Calculated properties

| formula | space group | functional | density [g/cm³] | energy above competing phases [meV/atom] | cohesive energy [eV/atom] | states at Fermi level [per eV per atom] |
|---|---|---|---|---|---|---|
| YZrSb | I4/mmm | r2SCAN meta-GGA | 6.57 | 15 | 5.06 | 0.92 |